First-principles data

| Crystal | Space group | Case | Theory | Result |
|---|---|---|---|---|
| wurtzite CdTe | - | -1.5% uniaxial deformation along [0001] | PBE | strain energy E$_{s}$ 1.422 meV per atom; σ$_{uniaxial}$ (tensile > 0) -0.745 GPa |
| AlBN2 | P3m1 | -4.5% biaxial strain in the (0001) plane | PBE | strain energy E$_{s}$ 64.43 meV per atom; average in-plane stress (tensile positive) -29.37 GPa |
| BaSrTi2O6 | P4/mmm | +0.5% uniaxial strain along [001] | PBE | strain energy E$_{s}$ 0.201 meV per atom; σ$_{uniaxial}$ (tensile > 0) 1.180 GPa |
| hexagonal AlB$_{5}$N$_{6}$ | P$\bar{6}$2m | +4.5% isotropic strain within the (0001) plane | PET-OMAD-S+D3(BJ) (machine-learned potential) | strain energy E$_{s}$ 105.2 meV per atom; average in-plane stress (tensile positive) 36.69 GPa |
| tetragonal NbK$_{3}$O$_{8}$ | I$\bar{4}$2m | +2% isotropic strain within the (110) plane | PET-OMAD-S (machine-learned potential) | strain energy E$_{s}$ 1.158 meV per atom; average in-plane stress (tensile positive) 0.630 GPa |
| Cd2InGaO5 | P63/mmc | -0.8% biaxial strain in the (10-10) plane | PBE | strain energy E$_{s}$ 0.973 meV per atom; average in-plane stress (tensile positive) -1.273 GPa |
| cubic AlN | F$\bar{4}$3m | +2% isotropic strain within the (111) plane | vdW-DF-C09 | strain energy E$_{s}$ 12.08 meV per atom; average in-plane stress (tensile positive) 8.844 GPa |
| monoclinic Ga$_{3}$PAs$_{2}$ | Cm | +1.2% uniaxial deformation along [001] | SevenNet-l3i5 (machine-learned potential) | strain energy E$_{s}$ 0.776 meV per atom; σ$_{uniaxial}$ (tensile > 0) 0.925 GPa |
| monoclinic In$_{2}$GeSiO$_{7}$ | Cm | ε$_{biax}$ = -3% in the (001) plane, all other strains zero | MACE-MPA-0 (machine-learned potential) | strain energy E$_{s}$ 20.39 meV per atom; average in-plane stress (tensile positive) -8.616 GPa |
| tetragonal Sn$_{2}$PbBaO$_{6}$ | I$\bar{4}$2m | +3% isotropic strain within the (001) plane | SevenNet-0 (machine-learned potential) | strain energy E$_{s}$ 19.49 meV per atom; average in-plane stress (tensile positive) 6.910 GPa |
| orthorhombic SnZnCdO$_{4}$ | Imma | -1.5% uniaxial deformation along [100] | MACE-MPA-0 (machine-learned potential) | strain energy E$_{s}$ 0.995 meV per atom; σ$_{uniaxial}$ (tensile > 0) -1.596 GPa |
| antifluorite Na$_{2}$O | - | +1.6% isotropic strain within the (110) plane | PBEsol | strain energy E$_{s}$ 1.967 meV per atom; average in-plane stress (tensile positive) 1.488 GPa |
| trigonal PtSnS$_{2}$Se$_{2}$ | P3m1 | uniaxial strain ∥ [1$\bar{1}$00]: +2.4%, transverse dimensions constant | MACE-MPA-0+D3(BJ) (machine-learned potential) | strain energy E$_{s}$ 5.222 meV per atom; σ$_{uniaxial}$ (tensile > 0) 3.099 GPa |
| 2H-WSe$_{2}$ | P6$_{3}$/mmc | -3% uniaxial deformation along [0001] | PET-OMat-S+D3(BJ) (machine-learned potential) | strain energy E$_{s}$ 3.924 meV per atom; σ$_{uniaxial}$ (tensile > 0) -2.275 GPa |
| lacunar spinel GaMo$_{4}$Se$_{8}$ | - | -0.5% isotropic strain within the (111) plane | PET-OMat-S (machine-learned potential) | strain energy E$_{s}$ 0.457 meV per atom; average in-plane stress (tensile positive) -0.727 GPa |
| trigonal HgCdSeTe | P3m1 | -1% uniaxial deformation along [0001] | PBE+D3(BJ) | strain energy E$_{s}$ 0.450 meV per atom; σ$_{uniaxial}$ (tensile > 0) -0.450 GPa |
| monoclinic CoFe$_{6}$ | C2/m | -1.5% uniaxial deformation along [001] | PET-OMat-S (machine-learned potential) | strain energy E$_{s}$ 2.043 meV per atom; σ$_{uniaxial}$ (tensile > 0) -3.941 GPa |
| orthorhombic Ta$_{10}$Ge$_{3}$Si$_{3}$ | Fmm2 | +0.8% uniaxial deformation along [100] | MACE-MPA-0 (machine-learned potential) | strain energy E$_{s}$ 1.003 meV per atom; σ$_{uniaxial}$ (tensile > 0) 2.480 GPa |
| ScZnAlO4 | R3m | -1% biaxial strain in the (0001) plane | PW91 | strain energy E$_{s}$ 2.129 meV per atom; average in-plane stress (tensile positive) -3.194 GPa |
| cubic AlLaO$_{3}$ | Pm$\bar{3}$m | uniaxial strain ∥ [111]: +3%, transverse dimensions constant | PBEsol | strain energy E$_{s}$ 11.50 meV per atom; σ$_{uniaxial}$ (tensile > 0) 11.49 GPa |
| rhombohedral Bi$_{3}$Sb$_{5}$ | R3m | -1.5% isotropic strain within the (0001) plane | MACE-MPA-0+D3(BJ) (machine-learned potential) | strain energy E$_{s}$ 2.231 meV per atom; average in-plane stress (tensile positive) -0.750 GPa |
| Ge5Si | Imm2 | +1% biaxial strain in the (001) plane, other dimensions held | GFN1-xTB (tight binding) | strain energy E$_{s}$ 2.293 meV per atom; average in-plane stress (tensile positive) 1.510 GPa |
| TiCoNiSi6 | P3m1 | -1% uniaxial strain along [1-100] | SevenNet-0 (machine-learned potential) | strain energy E$_{s}$ 0.388 meV per atom; σ$_{uniaxial}$ (tensile > 0) -0.863 GPa |
| Sr2TiNbO6 | I4/m | -3% biaxial strain in the (001) plane | MACE-MPA-0 (machine-learned potential) | strain energy E$_{s}$ 22.13 meV per atom; average in-plane stress (tensile positive) -9.560 GPa |
| Pb2ZrTiO6 | Pmm2 | -1.2% biaxial strain in the (010) plane | LDA | strain energy E$_{s}$ 2.819 meV per atom; average in-plane stress (tensile positive) -2.919 GPa |
| monoclinic Mg$_{2}$GeSiN$_{4}$ | Pc | -1.5% uniaxial deformation along [001] | SevenNet-l3i5 (machine-learned potential) | strain energy E$_{s}$ 1.723 meV per atom; σ$_{uniaxial}$ (tensile > 0) -3.181 GPa |
| orthorhombic Al$_{3}$YLa$_{2}$O$_{9}$ | Cmmm | ε$_{biax}$ = +1.6% in the (001) plane, all other strains zero | PBE | strain energy E$_{s}$ 7.438 meV per atom; average in-plane stress (tensile positive) 6.731 GPa |
| orthorhombic AlYO$_{3}$ | Imma | uniaxial strain ∥ [001]: +1.5%, transverse dimensions constant | SevenNet-0 (machine-learned potential) | strain energy E$_{s}$ 2.750 meV per atom; σ$_{uniaxial}$ (tensile > 0) 5.561 GPa |
| ZrMoP2 | Imm2 | +1% uniaxial strain along [001] | PET-OMAD-S (machine-learned potential) | strain energy E$_{s}$ 0.875 meV per atom; σ$_{uniaxial}$ (tensile > 0) 1.732 GPa |
| monoclinic W$_{4}$SSe$_{7}$ | Cm | -1.5% uniaxial deformation along [100] | GFN1-xTB (tight binding) | strain energy E$_{s}$ 1.012 meV per atom; σ$_{uniaxial}$ (tensile > 0) -1.230 GPa |
| Mg4HfTiO8 | P2221 | +2.4% biaxial strain in the (001) plane, other dimensions held | r2SCAN | strain energy E$_{s}$ 12.60 meV per atom; average in-plane stress (tensile positive) 7.589 GPa |
| alpha-Ga$_{2}$O$_{3}$ | - | -1.5% uniaxial deformation along [1$\bar{1}$00] | LDA | strain energy E$_{s}$ 1.995 meV per atom; σ$_{uniaxial}$ (tensile > 0) -4.485 GPa |